| formula | system | theory | remark | result |
|---|---|---|---|---|
| monolayer α-In2Se3-type In2SSe2 whose planes run S, In, Se, In, Se from the bottom | polar AbBaC arrangement on the lattice of the polar form, which has its tetrahedrally coordinated metal below | r2SCAN+rVV10 | not checked against measurements | relative energy with respect to the polar structure 3.59 meV per 5-atom cell |
| bare Ge(100) in the p(2×2) buckled-dimer reconstruction | Si atom (bonded to O and 3 C) of intact adsorbed SiMe3(OMe), adsorbate coverage of 0.78 per nm² | PBEsol ΔSCF on r2SCAN+rVV10 geometries | not checked against measurements | core-level Si 2p3/2 binding-energy shift (relative to Si bonded to O and 3 C in gaseous SiMe3(OMe)) 0.12 eV |
| amorphous In-Ga-Zn-O (In:Ga:Zn = 10:1:1) | Zn atom (bonded to 5 O; 3.07 Å from the defect) at interstitial H (charge +1; as a hydroxyl; nearest metals In at 2.7 Å, In at 2.7 Å, In at 2.9 Å, Zn at 3.1 Å and In at 3.1 Å) | HSE06 on r2SCAN geometries | such values missed their lab check; a learned potential made the glass | ⁶⁷Zn NMR quadrupolar coupling parameter C_Q -29.8 MHz |
| Ge_1 on Co(0001) | - | transition-state theory on r2SCAN+rVV10 | this method missed its lab check on barriers; the prefactor is assumed, and may be tenfold off | hopping rate per path in the easiest direction at 25 °C 6.5e+10 s⁻¹; hopping rate per path in the easiest direction at 100 °C 2e+11 s⁻¹ |
| reaction CH3* → CH2* + H* on Si-terminated NbSi2(10-12) precovered with 7.8 CH3 per nm² | supercell area of 1.53 nm² | harmonic transition-state theory on RPBE//rev-vdW-DF2 | the surface itself rearranges; the layer rearranges into a higher form than its reference, and a lower one may exist; may include a further rebuilding of the surface | log10(k_1/s⁻¹), forward step, T = 200 °C 5.6; log10(k_1/s⁻¹), forward step, T = 300 °C 6.8; log10(k_1/s⁻¹), forward step, T = 400 °C 7.7 |
| Ge(001)-(2×1) with all other surface sites capped by H | reaction NH3(g) → NH2* + H* (dissociative adsorption; NH2 goes to the Ge atom and H to the Sn atom) at the two atoms of one dimer (bare Ge and bare Sn), 2.56 nm² supercell | HSE06-D3(BJ)//r2SCAN+rVV10 with a ωB97M-V cluster correction | r2SCAN+rVV10 missed its lab check on barriers | forward reaction barrier from the adsorbed state 1.81 eV; ΔE‡ measured from the infinitely separated reactants 0.63 eV; activation energy of the reverse reaction 1.47 eV |
| the gas-phase dissociative electron attachment e⁻ + Sb(SiMe3)Cl2 → SbCl2 + SiMe3⁻ | - | CCSD(T)//ωB97X-D3(BJ) | not checked against measurements | thermochemical onset at 0 K 1.63 eV |
| a single In adatom at an A step (with a square microfacet) of Al(111) | - | r2SCAN+rVV10 | - | first-neighbour Al distance at the step foot 2.92 Å; magnitude of the Hirshfeld spin moment at the step's foot 0.00 μ_B |
| MgO (magnesium oxide) | Sc_Mg–Sc_Mg complex, charge 0, spin 1, about D2h symmetry, nucleus: O with 5 Mg at 2.07 to 2.12 Å and 1 Sc at 2.25 Å, 2.25 Å from the atom with the most spin, mean of 4 alike | DFT-HSE06 | - | isotropic hyperfine parameter a for ¹⁷O 0.20 MHz; ¹⁷O anisotropic HFCC A_aniso (A∥ = A_iso + 2A_aniso) -0.55 MHz; site spin magnetisation (Voronoi-cell integration) 0.018 electrons; atomic p spin population ρ_p (PAW sphere) 0.004 electrons |
| vacant O site with SH introduced, near the interface of amorphous HfO2 on amorphous In2O3 | in the amorphous In2O3, 0.6 Å away from interface 1 | TASK | one site in one model; a metastable level in HSE06; the glass itself may hold the carrier; the passivant doesn't stay bonded at the defect; includes a wider rearrangement of the stack; its depth differs with its charge; the same calculation in HSE06 missed its lab check | (+5/+4) charge transition level above the VBM of amorphous In2O3 1.41 eV |
| amorphous In-Ga-Zn oxide (In:Ga:Zn = 1:2:1) | O atom (bonded to 2 Ga and 1 Zn; 2.73 Å from the defect) at an O vacancy holding one H (charge -1; as H on metal; the missing O was bonded to 1 In, 1 Ga and 1 Zn; nearest metals Ga at 1.6 Å, Zn at 1.7 Å, In at 2.5 Å, Zn at 3.2 Å and Ga at 3.2 Å) | DFT-r2SCAN | such values missed their lab check; a learned potential made the glass; metals trap two of the electrons, and in HSE06 such forms are almost never as stable as charge +1; the sign means little, as η is near 1 | C_Q (e²qQ/h) of ¹⁷O -5.00 MHz; quadrupole asymmetry parameter η 0.95 |
| rutile (titanium dioxide) | Tc_Ti, charge +1, spin 1, about C2 symmetry, nucleus: Ti with 6 O at 1.91 to 2.07 Å, 3.63 Å from the atom with the most spin, mean of 2 alike | DD-PBE0 on HSE06 geometries | not checked against measurements | nuclear quadrupole coupling constant C_Q of ⁴⁷Ti -22.0 MHz |
| reaction Al(CH3)2(Cp)* → Al(CH3)(Cp)* + CH3* on Al-terminated θ-CuAl2(001) | - | harmonic transition-state theory on r2SCAN+rVV10//rev-vdW-DF2 | the same calculation in rev-vdW-DF2 missed its lab check on barriers; an adsorbate's ring lies on the surface, and has nearly left its metal | log10(k_1/s⁻¹), forward step, T = 200 °C 11.1; log10(k_1/s⁻¹), forward step, T = 300 °C 11.5; log10(k_1/s⁻¹), forward step, T = 400 °C 11.7 |
| the reaction CF3C(O)O* → CF3CO* + O* on Rh(100) | - | RPBE//rev-vdW-DF2 | not checked against measurements | ΔE_rxn (species adsorbed separately) 0.33 eV |
| reaction Ru(C6H6)(chd)* → Ru(cyclo[CH2CHCHCHCHCH])(C6H6)* + H* on Ru(10-15) precovered with 5.9 O per nm² | 1.69 nm² cell, chd: 1,3-cyclohexadiene | r2SCAN+rVV10//rev-vdW-DF2 | the same calculation in rev-vdW-DF2 missed its lab check on clean surfaces' barriers; the layer rearranges into a higher form than its reference, and a lower one may exist; an adsorbate's ring lies on the surface, and has nearly left its metal; the barrier may be far too high, as the path may not begin at the reactant's lowest pose; the search may have missed a lower arrangement of the layer; the barrier may be too low, as DFT didn't follow the whole path | energy barrier for the surface reaction from the adsorbed initial state 0.62 eV |
| 4H-silicon carbide | vanadium substituting for silicon next to scandium substituting for silicon, 4H polytype, charge +1, spin 1/2, on the quasi-cubic site of Si and the quasi-cubic site of Si, about C1 symmetry, nucleus: V with 4 C at 1.83 to 1.93 Å, part of the defect, 5.13 Å from the atom with the most spin | r2SCAN on HSE06 geometries | transition-metal guests' couplings missed their lab check | isotropic part of the ⁵¹V A tensor 2.31 MHz; b(⁵¹V) (A_∥ = a + 2b) -0.30 MHz |
| m-HfO2(010) sandwiched by W(110) electrodes | O atom (bonded to 3 Hf at 2.07 to 2.16 Å; 4.0 Å from the defect's centre; 4.4 Å into the monoclinic HfO2(010) from the electrode's outer plane) at C on O's site (1.4 Å outside the electrode's outer plane) in a stack | PBEsol ΔSCF on r2SCAN geometries | atoms' shifts narrowly missed their lab check; one small model of the interface; atoms move off their sites; the shift's zero is unsure by a few tenths of an eV | O 1s XPS chemical shift relative to the average binding energy 3–5.5 Å from the metal electrode in defect-free monoclinic HfO2(010) -0.12 eV; initial-state binding-energy shift ΔE_init of O 1s w.r.t. the site average in pristine m-HfO2(010) at a distance of 3 to 5.5 Å from the metal -0.12 eV; screening part of the O 1s XPS chemical shift, measured from the mean line position 3–5.5 Å away from the metal in (010)-oriented monoclinic HfO2 with the defect absent 0.00 eV |
| breaking of the Si–N bond by aqueous H3PO4 plus H3O⁺ in a Si(OSiH3)2(NH2)-NHSiH3 cluster representing silicon oxynitride | associative reaction path, 1 M etchant as a preformed complex, 3 added explicit waters | ωB97M-V/C-PCM//B3LYP-D4 | this method missed its lab check | ΔG_RC relative to isolated reactants (T = 25 °C) -9.0 kJ mol⁻¹; free energy of the Si–O bond-forming transition state TS1 relative to the isolated reactants at 25 °C -0.1 kJ mol⁻¹; relative free energy ΔG of the adduct IM1 at 25 °C (separated reactants taken as zero) -2.9 kJ mol⁻¹; ΔG‡(TS2, H transfer) measured from the separated reactants at 25 °C -6.8 kJ mol⁻¹; free energy of intermediate 2 (an adduct) with respect to the isolated reactants at 25 °C -36.2 kJ mol⁻¹; ΔG(separated reactants → Si-N cleavage TS3) at 25 °C -15.1 kJ mol⁻¹ |
| vitreous GeO2 | reaction Ge-O + NH3 → Ge-NH2 + H-O of one molecule with one Ge-O bond, bond length 1.76 Å at the one typical bond chosen, Ge–O bonds of the attacked Ge 1.76, 1.76, 1.76, 1.77 Å, leaving O with 2 Ge neighbours at an angle of 126° to the bond | r2SCAN on r2SCAN+rVV10 geometries | the same calculation in r2SCAN+rVV10 missed its lab check on reaction energies; a learned potential made the glass; other bonds change too; includes a lasting rearrangement of the glass | energy of the product minus that of the free molecule plus the empty glass 0.09 eV |
| perovskite BaTiO3 with 1 Bi for Ba and 1 Sc for Ti in 8 formula units | one quasi-random cell, stress-free, space group R3m, pseudocubic axes a ≤ b ≤ c | DFT (LDA) | the same calculation in r2SCAN+rVV10 missed its lab check; the cell is polar, so this may be a frozen ferroelectric's response | wavenumber of the soft transverse optical phonon polarised along a 37 cm^-1; wavenumber of the soft transverse optical phonon polarised along b 37 cm^-1; polar soft-mode frequency ω_SM along c 37 cm^-1; ratio of the soft-mode dielectric strength to the ionic permittivity along a 0.35; b-axis soft-mode contribution normalized to the b-axis ionic dielectric constant 0.35; relative contribution of the soft mode to the lattice dielectric constant along c 0.35 |
| an In dangling bond (backed by two As and one O) near the interface of HfO2 on In-terminated InAs(001) | 0.3 Å into the InAs from interface 1, the upper cation-terminated (001) face of InAs against HfO2, total charge 0, reaction: among the atoms of In• + HF, a step that breaks As-In and F-H and forms As-H | DFT-HSE06 | one path at one site in one model; a more direct path may be much lower; the start was held apart, and is no minimum; the path dips below its start; not checked against measurements | activation energy of the forward reaction 0.49 eV |
| Hf(NEtMe)4 adsorbed on bare TiN(111), ending in Ti | coverage 0.68 per nm², reacted: split into HfC12H29N4 (on Ti) and 3 × H (on Ti), 4 C-H bonds opened and 1 Hf-H bond formed | vdW-DF2 | the same calculation in r2SCAN+rVV10 missed its lab check; other products may be lower | adsorption energy with surface reaction, referenced to the gas-phase molecule (exothermic negative) -6.35 eV |
| one Mo atom coadsorbed with 0.25 monolayer of C on Ir(111) | - | r2SCAN+rVV10 | the added element's arrangement is assumed | adatom–C bond length (shortest) at the lowest-barrier diffusion transition state 2.01 Å; z_TS − z_top(clean) for the lowest-barrier hop 1.00 Å; Bader charge at the saddle point of the lowest-barrier hop 1.07 e; absolute value of the Hirshfeld-projected spin moment on the adatom, easiest-hop TS 2.13 μ_B |
| orthorhombic antipolar ZrO2 (space group No. 61, Pbca) containing lanthanum on 12.5% of its cation sites and charge-balancing oxygen vacancies on 3.12% of its O sites | lattice-matched to the polar phase's (001) plane under +2% biaxial strain, own minimum-energy orientation, cation disorder from a single Zr28La4O62 SQS | r2SCAN+rVV10 | - | volume/cation 35.72 Å^3; σ_∥ (mean in-plane stress, tensile positive) 3.8 GPa |